{"compound": "t-Hf0.5Zr0.5O2 (101) slab in vacuum (P42/nmc, 6 cation layers)", "system": "indexed on a 3.6 × 3.6 × 5.2 Å cell, Hf and Zr in alternate planes, bare, doped with 2 La for Hf and 1 O vacancy per 45 Å² cell, dopants in the second cation layer", "method": "PBEsol on r2SCAN+rVV10 geometries", "remark": "the same calculation in r2SCAN+rVV10 missed its lab check; the doped film is only metastable; includes the doped film's leaving its phase with the dopants in the middle", "segregation energy from the film's middle (negative if favorable) [eV per La]": -0.052}